DFT results

PBE gives the (110) face of β-cobalt metal (7.3 Å thick film) (remark: doubtful) a DOS within ~0.2 eV of E_F of 2.780 states/eV per atom.

PBEsol gives a neutral indium vacancy (V_In) (site 4 of 5) in a sheet of GaIn5Se6 (36-atom simulation cell, with respect to the elemental phases) an E_form of 2.34 eV.

PBE gives the (010) surface of Ta2O5 in Cmmm (6.5 Å film) a VBM depth below vacuum of 5.58 eV.

PBEsol gives a 2D slab of BiSb3S2Te4 a mean NN distance of 2.921 angstrom, a thickness between the outermost atoms of 6.870 angstrom, an a of 4.139 angstrom, a cell parameter along the b axis of 7.184 angstrom and an avg. distance from S to its 6 NNs of 2.913 angstrom.

PET-OMat-S (machine-learned potential) predicts that a gallium dopant on a silicon site (Ga_Si) (next to 2 Ge and 2 Si) in GeSi5 in Imm2, no. 44 (1/25 substitution) has an energy of substitution of 0.34 eV.

HSE06 predicts that beryllium telluride in F-43m, no. 216 has a calculated energy gap of 2.62 eV. When it is measured, the band gap is 2.8 eV (indirect).

PBEsol predicts that a (0001) film of Fe3Sn (about 8 Å thick) has a total magnetic moment per atom of 1.68 μ_B/atom.

PBEsol+D3(BJ) predicts that a 2D slab of ZnGeCl6 in C2, no. 5 (2-layer slab) has a VBM depth below vacuum of 7.63 eV.

PBE predicts that Pb3S2Se in P-3m1, no. 164 (remark: without LO-TO splitting) has a highest optical phonon frequency at Γ of 220 1/cm.

r²SCAN+D3(BJ) gives the (110) surface of Sc2Ta2GaAs in F222 (4.5 Å film) (remark: doubtful: the average over energy may be far from the value at the Fermi level itself, and can even change the other way) a DOS within ~0.2 eV of E_F of 0.742 states/eV per atom.

rigid-ion Morse (force field) gives Sn2SiGeO8 in Immm, no. 71 a G_Hill of 129.4 GPa, a Young's modulus (Voigt–Reuss–Hill average) of 331.8 GPa, a maximum zone-centre phonon frequency ω_max of the modelled cell of 939.5 1/cm, a ΔH_mix relative to SnGeO4 (Cmmm) and SnSiO4 (Cmmm) of 7.380 meV atom⁻¹, a ν (Hill average) of 0.282 and a longitudinal acoustic velocity (polycrystalline average) of 8.272 km s⁻¹.

r²SCAN gives a neutral sulfur vacancy (V_S) (next to 4 Cd) in Zn2Cd2S3Se in P3m1, no. 156 (32-atom simulation cell, with respect to the elemental phases) an E_form of 3.00 eV.

r²SCAN+rVV10 predicts that an antimony dopant on a germanium site (Sb_Ge) in zinc germanium dinitride in P3m1, no. 156 (1/9 substitution) has an energy of substitution of 2.43 eV.

LDA gives Pt5S5Se3Te2 in Cm, no. 8 a DOS within ~0.4 eV of E_F of 0.261 states/eV per atom.

LDA predicts that alpha-cristobalite SiO2 in P41212 has an E_form of -3.03 eV atom⁻¹. Experimentally, SiO2 (P41212) has a formation enthalpy of -907.8 kJ/mol (alpha cristobalite, 298 K).

PBEsol+U gives the (11-20) face of Ti2CO in R-3m, no. 166 (9.0 Å thick film) a DOS within ~0.2 eV of E_F of 0.345 states/eV per atom.